DFT results

one-shot HSE06 on r²SCAN+rVV10 orbitals and geometries predicts that an isolated slab with 6 metal-atom layers built from bulk non-polar Pbcn ZrO2 in the (100) orientation (indexed on a 5.0 × 5.6 × 5.2 Å cell, at +3% biaxial strain, bare) (remark: this method missed its lab check; the Pbcn crystal isn't quite a minimum; the k-mesh can miss a band edge) has a bulk-referenced ionization potential (average of the two surfaces) of 8.63 eV.

HSE06 on r²SCAN+rVV10 geometries gives a free-standing Hf0.5Zr0.5O2 slab (parent phase: tetragonal P42/nmc, orientation: (110), cation layers: 8) (indexed on a 3.6 × 3.6 × 5.2 Å cell, Hf and Zr in alternate planes, in-plane lattice relaxed, with areas as cut, bare) (remark: this method missed its lab check; the k-mesh can miss a band edge) a bulk-referenced ionization potential (average of the two surfaces) of 9.02 eV.

r²SCAN+rVV10 gives a freestanding HfO2 membrane with (101) faces and 5 cation layers, derived from the monoclinic P21/c polymorph (bare) (remark: not checked against measurements; the k-mesh can miss a band edge) an IE (higher-E_vac face) of 7.30 eV, an ionization energy of the surface with the lower vacuum level of 6.58 eV, an electron affinity Eea of the termination with the higher vacuum energy of 2.60 eV, a χ (surface with lower E_vac) of 1.88 eV and a calculated bandgap (counting any surface states) of 4.70 eV.

r²SCAN+rVV10 predicts that a freestanding HfO2 membrane with (-111) faces and 6 cation layers, derived from the monoclinic P21/c polymorph (bare, doped with 1 Nb for Hf and 1 N for O per 44 Å² cell, dopants in the middle layers) (remark: not checked against measurements; the k-mesh can miss a band edge) has an IE (higher-E_vac face) of 6.85 eV, an ionization energy of the surface with the lower vacuum level of 6.79 eV, an electron affinity Eea of the termination with the higher vacuum energy of 3.47 eV, a χ (surface with lower E_vac) of 3.42 eV and a calculated bandgap (counting any surface states) of 3.37 eV.